Simulation summary

Crystal	Case	Functional	Result
the gas-phase abstraction Ti(CH3CH(CH3)O)4 + OH → Ti(CH3CH(CH3)O)3(CH3C(CH3)O) + H2O	-	ωB97X-D3(BJ)	reacting C-H bond length in reactant 1 1.11 Å; MBO of the reacting C–H bond in reactant 1 0.93; q(Ti) (Hirshfeld, reactant 1) 0.60 e; Hirshfeld partial charge on C at the reaction center of the first reactant 0.04 e
the transition state of the gas-phase oxidative addition Rh(C2H4)2(acac) + CH4 → RhH(C2H4)2(acac)(CH3)	singlet path; acac: acetylacetonate	ωB97X-D3(BJ)	breaking carbon–hydrogen bond distance 1.57 Å; Mayer bond order of the breaking C–H bond 0.34; Rh-C distance (forming bond) 2.13 Å; Mayer bond order of the incipient Rh···C bond 0.71; Rh-H distance (forming bond) 1.55 Å; Mayer bond order of the incipient Rh···H bond 0.64
the reactant complex of the gas-phase abstraction Hf(CH3O)4 + F → Hf(CH3O)3(HCHO) + HF	doublet	ωB97X-D3(BJ)	distance between the C and H atoms whose bond is broken in the reaction 1.11 Å; MBO of the C–H bond that breaks in the reaction 0.90; F–H distance (bond formed in the reaction) 2.45 Å; Mayer bond order of the F–H bond formed in the reaction 0.00
Al(CH2)(CH3)2 + NH3 abstraction channel of the gas-phase Al(CH3)3 + NH2 reaction	-	ωB97X-D3(BJ)	reacting C-H bond length in reactant 1 1.10 Å; MBO of the reacting C–H bond in reactant 1 0.94; q(Al) (Hirshfeld, reactant 1) 0.59 e; Hirshfeld partial charge on C at the reaction center of the first reactant -0.32 e